Q: What does PBE0 give for Li2CaLuMgAlN4 (P21/c)?
A: The calculated energy band gap is 3.6 eV.

Q: What does derived from HSE06, and from the study of self-trapping (r2SCAN+rVV10, with the carrier's self-interaction removed), with any spin-orbit correction give for triclinic Te24O49 (No. 1)?
A: The calculated separation of the self-trapped hole level from the CBM (any SOC correction included in the gap) is 1.56 eV.

Task: estimate the r2SCAN meta-GGA result for the rhombohedral Ba7Ta6O21(0001) surface (No. 166) (remark: on the first side of (0001), next to Ba, O and Ta).
Answer: energy barrier for H2 dissociation from the molecularly adsorbed state (r²SCAN) 2.13 eV, dissociative adsorption barrier of gas-phase H2 (r2SCAN) 2.02 eV and ETS(H2 dissociation, r²SCAN) 2.02 eV

Task: estimate the GGA-PBEsol result for hexagonal Ta36SnSi17C18 (No. 187).
Answer: net magnetization 0.0 μB/atom

Task: estimate the r2SCAN+rVV10 result for tetragonal KIr4Al3Sn (No. 129) (remark: with spin-orbit coupling).
Answer: energy relative to competing phases 32 meV atom⁻¹

Task: estimate the r2SCAN+rVV10 result for monoclinic Ba2PaSb3 (No. 12).
Answer: crystal density 6.37 g/cm3, energy relative to competing phases -16 meV atom⁻¹ and cohesive energy per atom 4.35 eV atom⁻¹

Task: estimate the HSE06 hybrid DFT result for orthorhombic Ba4Pd2ZrO8 (No. 71).
Answer: V/N 16 A^3/atom

Task: estimate the r2SCAN+D4 result for monoclinic GeSeS (No. 14).
Answer: modulus of rigidity (G) 7 GPa and Young's modulus (Y) 19 GPa

Task: estimate the r2SCAN meta-GGA result for rhombohedral Ti5Ga2C3 (No. 166).
Answer: crystal density 5.32 g/cm3, energy relative to competing phases 0 meV atom⁻¹, cohesive energy per atom 6.09 eV atom⁻¹ and Fermi-level density of states 0.29 per eV per atom

Task: estimate the r2SCAN meta-GGA result for orthorhombic AuVO3 (No. 62).
Answer: V/N 20 A^3/atom

Task: estimate the r2SCAN meta-GGA result for YNi3 (I-42d).
Answer: crystal density 7.81 g/cm3, energy relative to competing phases 69 meV atom⁻¹, cohesive energy per atom 4.80 eV atom⁻¹ and Fermi-level density of states 0.82 per eV per atom

Q: What does r2SCAN+rVV10 give for the triclinic Cs2MgS3(001) surface (No. 2) (remark: about 0.8 eV less on a face of like energy)?
A: The ionisation potential from a semi-local functional is 3.79 eV and the electron affinity Eea calculated with a semilocal XC functional is 1.14 eV.